First-principles data

At the r2SCAN level, the 12 Zn atoms in amorphous mixed oxide of indium, gallium and zinc in the atomic proportions 2:3:1 (defect-free quenched configuration #5) (remark: not checked against measurements; a learned potential made the glass) shows a std dev of initial-state ΔBE(Zn 1s) over atomic sites of 0.32 eV, a minimum initial-state ΔBE(Zn 1s) referenced to the average BE of -0.60 eV and an initial-state EB,max − ⟨EB⟩ for the Zn 1s level of these atoms of 0.46 eV.
At the r2SCAN level, the 36 Zn atoms in amorphous mixed oxide of indium, gallium and zinc in the atomic proportions 2:1:3 (defect-free quenched configuration #4) (remark: not checked against measurements; a learned potential made the glass) shows a std dev of initial-state ΔBE(Zn 1s) over atomic sites of 0.27 eV, a minimum initial-state ΔBE(Zn 1s) referenced to the average BE of -0.38 eV and an initial-state EB,max − ⟨EB⟩ for the Zn 1s level of these atoms of 0.55 eV.
At the r2SCAN level, the 12 Zn atoms in amorphous mixed oxide of indium, gallium and zinc in the atomic proportions 1:4:1 (defect-free quenched configuration #4) (remark: not checked against measurements; a learned potential made the glass) shows a std dev of initial-state ΔBE(Zn 1s) over atomic sites of 0.27 eV, a minimum initial-state ΔBE(Zn 1s) referenced to the average BE of -0.33 eV and an initial-state EB,max − ⟨EB⟩ for the Zn 1s level of these atoms of 0.61 eV.